Computed values

## SrCa11 (P4/mmm), neutral Ca vacancy defect (site 2 of 5), calculated in a cell of 24 atoms
DFT (LDA) results
DOS within ~0.4 eV of EF: 1.245 states/eV per atom

## NbPdSi (Pnma), Pb replacing Nb, dopant: Pb, 25%
LAK results
DOS within ~0.4 eV of EF: 0.495 states/eV per atom

## Mg14MnGa (P-6m2), neutral Mg vacancy defect (next to 10 Mg and 2 Mn), calculated in a cell of 48 atoms
DFT (LDA) results
DOS within ~0.4 eV of EF: 0.488 states/eV per atom
electron spin polarization in an energy window around EF: -25.05 %
largest on-site spin moment: 3.560 μ_B

## HfSnSe2Te2 (P-3m1)
HSE06+D3(BJ) results
DOS within ~0.4 eV of EF: 0.100 states/eV per atom